First-principles data

Calculations on a surface O atom (bonded to Si, and to Hf of the adsorbate; 0.3 Å below the adsorbate-free surface's top heavy atom; one of 2 alike) beside reacted Hf(OMe)4 (split into C3H9HfO3 (on O and Si) and CH3O (on Si)) on surface of dried amorphous SiO2, with exposed Si atoms under strain and 1.4 free OH per square nanometre (at a coverage of 0.69/nm²) with PBEsol ΔSCF on r2SCAN+rVV10 geometries (remark: its lab check passed, but had no case like this; one small patch, and a learned potential made the glass; the surface is metastable, as it has a lower form; other products may be lower) yield an O 1s binding energy (referenced to the vacuum level of the adsorbate-free surface, calibrated to one measured line) of 536.33 eV and an E_B(O 1s) − E_B(substrate O 1s) of -1.84 eV.